| Crystal | Space group | Case | Functional | Remark | Result |
|---|---|---|---|---|---|
| AgAlGe2As4 | I-4 | - | DFT-r2SCAN | - | formation energy -0.13 eV atom⁻¹ |
| YCa3O4 | Cmmm | - | DFT-r2SCAN | - | width of the transparency window above the lowest plasmon 3.35 eV; width of the photon-energy interval showing hyperbolic behaviour 0.00 eV; CIELAB chroma C*_ab 90; L* value 58; color coordinate a* 32; CIE 1976 colour parameter b* 84 |
| K7GeO8P | P2_1 | compare: mixture | PBEsol against the same mixture relaxed again | - | PBEsol decomposition energy ΔE_decomp (compound minus competing-phase mixture) 25 meV per atom |
| GaZn3Pt4 | Pmmm | - | phonons alone in r2SCAN, at 300 K | - | electron λ_mfp (300 K, r2SCAN) 27.1 nm |
| C11b Al2Fe | - | - | DFT-HSE06 | - | calculated energy gap 0.00 eV |
| CoGa | R-3m | (10-14) surface | DFT-r2SCAN | - | surface formation energy 1.60 J/m2 |
| ordered Mg0.25Zn0.75O | P-43m | temperature: 300, mass of: Mg, mass: 65.4 | Boltzmann equation in r2SCAN, with Mg's mass set to 65.4 | - | relative coherence contribution to the lattice thermal conductivity at 300 K (BTE, r2SCAN, one element's mass changed) 1.36 %; 4-phonon to total scattering rate ratio τ_4ph⁻¹/τ_tot⁻¹ for heat-carrying modes with one element's mass rescaled (phonon BTE, r2SCAN, 300 K) 10.2 %; mean free path Λ_50 at which the normalized cumulative κ_lat reaches 0.5 (r²SCAN BTE, one element's mass modified, T = 300 K) 120.5 nm; BTE-calculated LTC along the a axis at 300 K using r2SCAN with one element assigned a different mass 47.69 W/m·K; κ_l,b (300 K, BTE, r2SCAN, mass substitution on one element) 47.69 W/m·K; phonon thermal conductivity in the c direction at 300 K from the BTE with r2SCAN force constants and one element assigned a different mass 47.69 W/m·K |
| Sn9TiZr6Ca16N32 | C2/m | carriers: electrons | DFT-HSE06 | - | HSE06 conduction-band effective mass in the light-mass direction 0.31 m0; m_e* (HSE06, heaviest direction) 0.61 m0; assured HSE06 electron DOS effective mass 1.07 m0; HSE06 conduction-band complexity factor 3.5; assured n-type complexity factor calculated with the HSE06 hybrid functional 3.5; smallest HSE06 direct gap between the first and second conduction bands near the band edge 0.00 eV |
| ZnZr6Cl12 | R-3 | - | DFT-r2SCAN | - | density ρ 3.67 g/cm^3; E_hull (compound itself excluded from the hull) 96 meV per atom; cohesive energy per atom 4.46 eV atom⁻¹ |
| ZrSn3O8 | Pmmm | temperature: 300, grain: 1000 | DFT-r2SCAN | - | largest principal value of the r2SCAN BTE lattice thermal conductivity tensor at 300 K 42.34 W/m·K; isotopically pure average lattice thermal conductivity at 300 K (r2SCAN, BTE) 33.13 W/m·K; fractional four-phonon contribution to the inverse lifetime of heat-carrying phonons at 300 K from Boltzmann transport theory at the r2SCAN level 4.0 %; MFP below which phonons contribute 50% of κ_lat at 300 K (r²SCAN, BTE) 68.9 nm; r2SCAN phonon thermal conductivity in the a direction at 300 K from Boltzmann transport theory 27.20 W/m·K; κ_ph(300 K) parallel to b from the Peierls–Boltzmann equation at the r²SCAN level 26.31 W/m·K |
| InZnNS | Pmn2_1 | - | r2SCAN+rVV10 | - | total magnetic moment per atom 0.00 μB/atom |
| HfBe2 | P6/mmm | - | DFT-r2SCAN | - | modulus of elasticity in shear 111 GPa; Young's modulus of elasticity 259 GPa |
| ordered Sc0.5Al0.5N | Pna2_1 | - | DFT-r2SCAN | without LO-TO splitting | top zone-centre optical mode 744 cm^-1 |
| Nb3ScO6 | P6_322 | - | r2SCANh | - | total magnetic moment per atom 0.00 μB/atom |
| Al2ZnGeAs4 | I-42m | - | DFT-r2SCAN | - | bulk modulus B_0 73 GPa |
| SiS2F12 | Pnnm | - | HSE06+D3 | - | calculated energy gap 7.57 eV |
| ReSr2C2 (010) surface | Pnma | - | DFT-PBEsol | - | work function Φ 3.23 eV |
| RuTiGe | P-62m | - | DFT-r2SCAN | - | E_p,mid/E_p,max of the three principal plasma energies 0.38; solar-weighted absorptance of a planar surface 42 %; visible light transmittance of a film 10 nm thick 13 %; plasmonic FOM (−Re ε/Im ε) at 633 nm 0.00; spectral reflectance at 633 nm 55 %; reflectance difference between polarizations at 633 nm 9 points |
| Cs2Al2GeTeO9 | P21/m | - | DFT-HSE06 | without LO-TO splitting | top zone-centre optical mode 961 cm^-1 |
| güggenite (MgCu2O3) | - | - | DFT-HSE06 | - | highest Γ-point phonon frequency without LO–TO splitting (HSE06) 617 cm^-1; maximum IR mode intensity calculated with HSE06 1221 km/mol per formula unit; total IR intensity per unit volume (HSE06) 55.30 km/mol per Å³; strongest IR line intensity normalized to the sum of all IR intensities, calculated with HSE06 37 %; frequency ω of the mode with the highest IR intensity at the HSE06 level 463 cm^-1 |
| TiCuGd2O6 | P2_1/m | - | r2SCAN+U | - | frequency of the lowest-lying optic mode at the zone centre 79 cm^-1 |
| Be2GeS4 | I-4 | - | r2SCAN+rVV10 | - | modulus of elasticity in shear 50 GPa; Young's modulus of elasticity 120 GPa |
| Ca3Ta2O8 | I41/a | - | DFT-HSE06 | - | calculated smallest direct gap 5.87 eV |
| Ru2NbTi (114) surface | P4/mmm | - | DFT-PBEsol | - | surface formation energy 2.73 J/m2 |
| Cd4CeSr4LiAs7 | R3m | - | DFT-r2SCAN | - | modulus of elasticity in shear 31 GPa; Young's modulus of elasticity 78 GPa |
| Ga2Hf9MgSb4 (301) surface | I-42m | - | r2SCAN+rVV10 | - | surface formation energy 1.84 J/m2 |
| Hg2SiSe4 | I-4 | - | DFT-HSE06 | - | calculated smallest direct gap 1.73 eV |
| SnAl3KP4 (11-20) surface | P3m1 | - | r2SCAN+rVV10 | - | IP 3.81 eV |
| lithium borocarbide (LiBC) | P6_3/mmc | - | DFT-HSE06 | - | calculated energy gap 1.62 eV |
| CuLiCl4 | P2_1/c | - | AMSET without the carriers' screening of phonons (r2SCAN's bands fitted to HSE06's, with spin-orbit coupling) | - | relative contribution of polar optical phonons to electron scattering in the pure crystal at 300 K 99 %; n-type power factor anisotropy at 300 K (AMSET, best-axis peak over worst-axis value at the same doping) 4.6; AMSET power factor at 300 K and optimal electron doping along the most favourable axis 3.6 μW/(cm K²); electrical conductivity at an electron concentration of 10¹⁹ cm⁻³ and 300 K (AMSET) 14 S/cm; μ_n from AMSET at 300 K and 10¹⁹ electrons/cm³ 9 cm²/Vs |
| Zr6SiB11 (11-23) surface | P-62m | - | DFT-r2SCAN | - | surface formation energy 2.70 J/m2 |
| ordered LaIn0.5Ga0.5O3 | P2_1/c | wavelength: 193, thickness: 2000, diameter: 50, bias: 3, gap: HSE06, bands: semilocal | HSE06, with r2SCAN's spin-orbit correction | - | calculated photodiode E_g 4.91 eV |